We ran r2SCAN on Ba2HgP2 [#127] and found that its formation energy from the elements is -1.00 eV/atom. We ran PBEsol on LaB2 [P6/mmm] and found that its formation energy from the elements is -0.27 eV/atom. When CuBeP [#186] is calculated with HSE06, the formation energy from the elements is -0.21 eV/atom. We ran r2SCAN on SrBi2 [#63] and found that its formation energy from the elements is -0.70 eV/atom. We ran HSE06 on Cs2CuScCl6 [#225] and found that its formation energy from the elements is -1.94 eV/atom. When potassium dichloroargentate(I) [#166] is calculated with r2SCAN, the formation energy from the elements is -1.41 eV/atom. When Ca2AlVO6 [#14] is calculated with r2SCANh, the formation energy from the elements is -3.13 eV/atom. We ran r2SCAN on LaAgSb2 [#129] and found that its formation energy from the elements is -0.85 eV/atom. When BiNbS2 [P-6m2] is calculated with r2SCAN+rVV10, the formation energy from the elements is -0.97 eV/atom. When ordered Mg0.4Zn0.6Pt [#47] is calculated with r2SCAN, the formation energy from the elements is -0.74 eV/atom. We ran HSE06+D3 on AgScTe2 [#156] and found that its formation energy from the elements is -0.91 eV/atom. We ran r2SCAN on Ge3(BO3)4 [#220] and found that its formation energy from the elements is -2.13 eV/atom.